First-principles data

With r2SCAN+rVV10, we obtain for the hexagonal Sb3Sc2Y3 (10-10) surface (space group P6_3/mcm) a vacuum work function of 4.03 eV.